Calculated properties

DD-RSH-CAM run on Mg₃CdTe₄ [#215], phosphorus-for-cadmium substitution (P_Cd), ordered alloy finished: distance from the P atom to its nearest neighbour, Mg (charge -3) = 2.41 Å, displacement of the P atom from the lattice site (charge -3) = 2.42 Å